## SrFePdGe2 (#119)
MACE-MPA-0 (machine-learned potential) results
remark: without LO-TO splitting
highest zone-center phonon frequency: 214 cm-1